PdNiIn2Bi (P3m1), +2.25% biaxial strain in the (10-10) plane by PET-OMat-S (machine-learned potential) -> energy relative to the unstrained cell 5.366 meV/atom, mean in-plane stress, positive in tension 1.782 GPa
tetragonal Y2Hg2In (P4/mbm), -1.5% biaxial strain in the (100) plane by PET-MAD-S 1.6 (machine-learned potential) -> energy relative to the unstrained cell 2.610 meV/atom, mean in-plane stress, positive in tension -1.073 GPa
hexagonal BaAuP (P-6m2), +1.5% uniaxial strain along [0001] by SevenNet-0 (machine-learned potential) -> energy relative to the unstrained cell 0.970 meV/atom, uniaxial stress, positive in tension 0.767 GPa
monoclinic Cd4Zn2S3Te3 (Cm), +0.5% biaxial strain in the (001) plane by Stillinger-Weber (force field) -> energy relative to the unstrained cell 0.463 meV/atom, mean in-plane stress, positive in tension 0.542 GPa
tetragonal CuAl8 (I4/mmm), -1% biaxial strain in the (001) plane by EAM (force field) -> energy relative to the unstrained cell 1.095 meV/atom, mean in-plane stress, positive in tension -1.210 GPa
hcp Al (P63/mmc), +0.8% uniaxial strain along [0001] by DFT-LDA (remark: doubtful: the k-mesh, or the interpolation on it, may be too coarse) -> energy relative to the unstrained cell 0.638 meV/atom, uniaxial stress, positive in tension 1.491 GPa
monoclinic Ge3Si2C (Cm), -2% biaxial strain in the (001) plane by PET-OMat-S (machine-learned potential) -> energy relative to the unstrained cell 8.845 meV/atom, mean in-plane stress, positive in tension -3.918 GPa
cubic Pt7Pb (Fm-3m), -1% biaxial strain in the (110) plane by DFT (PBEsol) -> energy relative to the unstrained cell 2.092 meV/atom, mean in-plane stress, positive in tension -2.143 GPa
orthorhombic TiRuSi (Pnma), +2% uniaxial strain along [010], other dimensions held by DFT (PBEsol) -> energy relative to the unstrained cell 4.993 meV/atom, uniaxial stress, positive in tension 5.641 GPa
orthoenstatite MgSiO3, +4.5% shear strain between [010] and [001] by r2SCAN meta-GGA -> energy relative to the unstrained cell 5.380 meV/atom, shear stress 3.664 GPa
orthorhombic Mn3Fe2Co2 (Fmmm), +1.6% uniaxial strain along [001] by PET-OMat-S (machine-learned potential) -> energy relative to the unstrained cell 1.847 meV/atom, uniaxial stress, positive in tension 3.351 GPa
Na2CaHfTe4 (P2/m), +2% biaxial strain in the (010) plane, other dimensions held by r2SCAN meta-GGA -> energy relative to the unstrained cell 5.301 meV/atom, mean in-plane stress, positive in tension 1.322 GPa
monoclinic Cd2Hg2ZnSe3S2 (Cm), +2% biaxial strain in the (100) plane, other dimensions held by PET-OMat-S (machine-learned potential) -> energy relative to the unstrained cell 7.143 meV/atom, mean in-plane stress, positive in tension 2.000 GPa
tetragonal CrPt5 (P4/mmm), +0.5% biaxial strain in the (001) plane by PET-OMat-S (machine-learned potential) -> energy relative to the unstrained cell 0.572 meV/atom, mean in-plane stress, positive in tension 1.217 GPa
HfOSe (P4/nmm), -2.25% biaxial strain in the (110) plane, other dimensions held by r2SCAN meta-GGA -> energy relative to the unstrained cell 17.72 meV/atom, mean in-plane stress, positive in tension -9.023 GPa
CaAl2As2 (R-3m), +5.4% shear strain between [1-100] and [11-20] by r2SCAN-L -> energy relative to the unstrained cell 10.60 meV/atom, shear stress 2.712 GPa
SrMoO3 (Imma), +2.25% shear strain between [100] and [001] by PET-OMat-S (machine-learned potential) -> energy relative to the unstrained cell 0.615 meV/atom, shear stress 0.770 GPa
rhombohedral VCoNiSi3 (R3m), +1.5% uniaxial strain along [1-100] by DFT (PBEsol) -> energy relative to the unstrained cell 2.421 meV/atom, uniaxial stress, positive in tension 3.992 GPa
hexagonal CaCdPH (P63mc), +2% biaxial strain in the (0001) plane by r2SCAN meta-GGA -> energy relative to the unstrained cell 5.318 meV/atom, mean in-plane stress, positive in tension 2.249 GPa
In2Ga4SeS5 (Cm), +1.8% shear strain between [010] and [100] by SevenNet-l3i5+D3(BJ) (machine-learned potential) -> energy relative to the unstrained cell 0.246 meV/atom, shear stress 0.182 GPa
rhombohedral Ti2CoNiSi2 (R3m), +1% biaxial strain in the (0001) plane by DFT (PBEsol) -> energy relative to the unstrained cell 1.652 meV/atom, mean in-plane stress, positive in tension 1.862 GPa
tetragonal Rh4InAl3 (P4/mmm), -2% biaxial strain in the (001) plane by PET-OMAD-S (machine-learned potential) -> energy relative to the unstrained cell 4.661 meV/atom, mean in-plane stress, positive in tension -2.449 GPa
beta-GaS (P63/mmc), -0.75% uniaxial strain along [11-20] by CHGNet 0.3.0+D3(BJ) (machine-learned potential) -> energy relative to the unstrained cell 0.256 meV/atom, uniaxial stress, positive in tension -0.469 GPa
tetragonal GaIn4As2Sb3 (I-4m2), +2% uniaxial strain along [100] by DFT (PBEsol) -> energy relative to the unstrained cell 2.235 meV/atom, uniaxial stress, positive in tension 1.192 GPa
orthorhombic NiGe (Pnma), +3.6% shear strain between [100] and [001] by PET-OMAD-S (machine-learned potential) -> energy relative to the unstrained cell 5.226 meV/atom, shear stress 3.558 GPa
rhombohedral Sr2SiGeH12 (R-3m), +2.4% biaxial strain in the (0001) plane by HSE06 hybrid DFT -> energy relative to the unstrained cell 2.600 meV/atom, mean in-plane stress, positive in tension 1.806 GPa
CsCl-type IrAl, +1.5% biaxial strain in the (111) plane by r2SCAN meta-GGA -> energy relative to the unstrained cell 8.990 meV/atom, mean in-plane stress, positive in tension 6.981 GPa
rhombohedral Mo6Ni7 (R-3m), +2% uniaxial strain along [1-100] by PET-OMAD-S (machine-learned potential) -> energy relative to the unstrained cell 3.879 meV/atom, uniaxial stress, positive in tension 5.018 GPa
ZrCo6Si6 (P6/mmm), +3.38% shear strain between [1-100] and [0001] by GFN1-xTB (tight binding) -> energy relative to the unstrained cell 3.446 meV/atom, shear stress 2.580 GPa
tetragonal Nb7Mo (P4/mmm), +1.5% biaxial strain in the (110) plane, other dimensions held by DFT (PBEsol) (remark: doubtful) -> energy relative to the unstrained cell 9.814 meV/atom
orthorhombic Mo3WTe8 (Imm2), -2.4% uniaxial strain along [100], other dimensions held by rev-vdW-DF2 (remark: doubtful: two programs disagree under rev-vdW-DF2) -> energy relative to the unstrained cell 6.421 meV/atom
tetragonal GdMnSi (P4/nmm), -1% biaxial strain in the (100) plane by PET-OMat-S (machine-learned potential) -> energy relative to the unstrained cell 1.173 meV/atom, mean in-plane stress, positive in tension -1.056 GPa